Computed values

formula	symmetry	case	theory	remark	result
Br<sub>3</sub>CaIn(010) surface	Cmcm, orthorhombic	film thickness 13.8 Å	HSE	-	E<sub>vac</sub> − E<sub>VBM</sub> 6.4 eV
ordered Nb<sub>5</sub>Mo<sub>0.5</sub>W<sub>0.5</sub>Sn<sub>2</sub>	I-42m, tetragonal	-	PET-OMAD-S (machine-learned potential)	-	formation energy -0.2 eV atom⁻¹
Mg<sub>3</sub>MoN<sub>4</sub>	C2/m, monoclinic	-	GGA-PBEsol	-	cell volume per atom 12 Å3/atom
AgScSn(10-10) surface	P6<sub>3</sub>mc, hexagonal	film thickness 15.8 Å	LDA	-	vacuum work function 4.8 eV
Ge<sub>7</sub>S<sub>2</sub>Se<sub>2</sub>Te<sub>3</sub>	Cm, monoclinic	Sb incorporated on the Ge sublattice (site 6 of 7), on 1 of 28 sublattice sites	N12	doubtful: it includes the strain energy of another functional's geometry	substitutional energy 0.7 eV
AlMnPtTi	F-43m, cubic	Sc incorporated on the Ti sublattice, on 1 of 8 sublattice sites	GGA-PBEsol	-	substitutional energy 0.6 eV
CaPdMnGe2	I-4m2	(100) surface, 8.3 Å film	LDA	-	density of electronic states g(E) within roughly 0.2 eV on either side of the Fermi level 0.625 states/eV per atom; maximum atom-resolved spin moment 3.356 μ_B
Cs<sub>2</sub>Ga<sub>2</sub>OP<sub>2</sub>	C2/m, monoclinic	-	r²SCAN	-	m<sub>h</sub>* (harmonic average over directions) 1.716 m_0; arithmetic mean of the Voigt and Reuss shear moduli 23.16 GPa; Hill Young's modulus E<sub>H</sub> 56.70 GPa; Poisson's ratio from the Hill-averaged bulk and shear moduli 0.224; polycrystalline longitudinal sound velocity 3.779 km s⁻¹; transverse wave speed c<sub>T</sub> in a polycrystalline solid 2.253 km s⁻¹
BaAg2Al2	P4/nmm	neutral O interstitial, 30-atom cell, from the pure elements	MACE-MPA-0 (machine-learned potential)	-	formation enthalpy -4.0 eV
In2Al5P2As5	Cm	-	HSE03	-	calculated largest energy gap near the Fermi level 1.535 eV; calculated energy separation between the highest filled and lowest empty states 1.535 eV
RhYZn(10-10) surface	P-62m, hexagonal	film thickness 18.3 Å	HSE	-	vacuum work function 3.0 eV
AsNbO4	Pc	neutral As-on-Nb antisite, 24-atom cell, from the pure elements	MS-PBEl	doubtful: it includes the strain energy of another functional's geometry	formation enthalpy 6.3 eV